First-principles data

According to DFT-r2SCAN, VN in Fm-3m (pure shear stress on the (110) plane in the [1-10] direction) (remark: in r2SCAN the structure is unstable, or nearly so, even before it's strained; run without spin, though a magnetic state lies lower at the highest stress) has a V-N bond length (most elongated bond of this type) under a shear strain of 17.5% of 2.291 Å, a V-N bond length (most elongated bond of this type) under a shear strain of 21% of 2.350 Å, a V-N bond length (most elongated bond of this type) under a shear strain of 24.5% of 2.410 Å and a V-N bond length (most elongated bond of this type) under a shear strain of 28% of 2.472 Å.